Within r2SCAN with spin-orbit coupling, AuTlO₂ (Imma, orthorhombic) is found to have an energy gap at the r²SCAN level with spin–orbit interaction of 0.00 eV. Within r2SCAN with spin-orbit coupling, Y₂Te₃ (Cmcm, orthorhombic) is found to have an energy gap at the r²SCAN level with spin–orbit interaction of 0.13 eV.